Computed values

## amorphous In-Ga-Zn-O (In:Ga:Zn = 3:2:1), Ga atom (bonded to 5 O; 3.82 Å from the defect) at an O vacancy (charge +2; the missing O was bonded to 4 In; nearest metals In at 2.4 Å, In at 2.6 Å, In at 2.6 Å, In at 2.7 Å and Ga at 3.8 Å)
DFT-r2SCAN results
remark: such values missed their lab check; a learned potential made the glass; the sign means little, as η is near 1
quadrupole coupling C_Q of ⁷¹Ga: -20.8 MHz
field-gradient asymmetry η: 0.92

## α-cristobalite SiO2(101) with 4.9 Q3 silanols (single Si-OH) per nm², reaction O-H* + Hf(MeCp)2Me(OMe) → O-Hf(MeCp)2Me* + MeOH (first ligand exchange), A = 1.63 nm² per surface cell
rev-vdW-DF2//r²SCAN+rVV10 results
remark: r2SCAN+rVV10 missed its lab check on barriers
activation barrier (from the adsorbed state): 0.39 eV
transition-state energy (relative to the separated reactants): -0.59 eV
reverse barrier (from the adsorbed products): 0.68 eV
overall barrier (largest rise from any state to a later one, desorption included): 0.69 eV

## β-Si3N4, Sb_Si, total magnetic moment 0 μB for q = +1 and 1 μB for q = 0
HISS results
remark: one charge is never the lowest (negative U); other motions may carry the capture; such barriers missed their lab check, and real ones can be far lower
Marcus capture barrier (electron capture at charge +1): 0.24 eV

## bare (0001)-oriented ruthenium surface, Si atom (bonded to 2 F, and to 3 Ru of the surface) of intact adsorbed SiF2, surface concentration Γ = 0.99 nm⁻²
r²SCAN ΔSCF on r²SCAN+rVV10 geometries results
remark: its lab check passed, but had no case like this
core-level Si 2p3/2 binding energy (from the Fermi level, calibrated to one measured line): 100.38 eV

## the reaction SiI3* → SiI2* + I* on Si-terminated Mo3Si(110)
RPBE//rev-vdW-DF2 results
activation barrier from the adsorbed reactant: 0.18 eV

## Cl_S–V_S complex with the vacancy across the layer in free-standing monolayer 2H-WS2
rev-vdW-DF2 results
remark: such values missed their lab check
transition level above valence band (+1/0): 0.71 eV
transition level below conduction band (+1/0): 1.15 eV
transition level relative to the vacuum level (+1/0): -5.21 eV
transition level above valence band (0/-1): 1.72 eV
transition level below conduction band (0/-1): 0.14 eV
transition level relative to the vacuum level (0/-1): -4.21 eV

## Si₂Ge-back-bonded Ge dangling bond near the interface of SiO2 with strain-free Si0.75Ge0.25(001), 0.9 Å into the Si0.75Ge0.25 from interface 1, total charge +1, reaction: Ge-H + H on an anion → bare Ge + H2
r²SCAN + harmonic transition-state theory results
remark: one path at one site in one model; the reactants have a lower arrangement; only H's modes are counted; no tunnelling; the same calculation in HSE06 missed its lab check
kinetic isotope effect on the forward rate, hydrogen over deuterium (at 125 °C): 3.3
kinetic isotope effect on the forward rate, hydrogen over deuterium (at 400 °C): 2.2

## AlN(10-10), with one NH2 on each top Al and one H on each top N, band of the rock of NH2 bonded to Al (2 modes per cell) at the reacting site before the step N-H* + SiMe3(NMe2) → N-SiMe3* + HNMe2, 0.9 nm² cell
DFT-PBEsol results
remark: not checked against measurements; less sure, as it couples to atoms that were held; rough, from few k-points
infrared intensity (per cell, summed over both in-plane directions): 290 km/mol